Calculated properties

PET-OMat-S (machine-learned potential) gives ScAgNiSn [F-43m] a volume per atom of 17.5 Å³ per atom.

r²SCAN+SOC predicts that AlLuGa2S6 [R3] has a volume per atom of 19.5 Å³ per atom.

hybrid DFT (HSE06) predicts that InNi2IrB [P4/mmm] has a volume per atom of 12.5 Å³ per atom.

MS0 predicts that RhZrP [F-43m] has a volume per atom of 17.6 Å³ per atom.

HSE12 gives ordered Ta0.75Nb0.25CoGe [P-43m] a volume per atom of 14.9 Å³ per atom.

DFT (r2SCAN) predicts that SnSi2C3 [Imm2] has a volume per atom of 12.0 Å³ per atom.

DFT (PBEsol) gives La3YIn2Se3S3 [Cm] a volume per atom of 26.3 Å³ per atom.

r²SCAN+rVV10 gives Zn5CuPd2 [I4/mmm] a volume per atom of 13.4 Å³ per atom.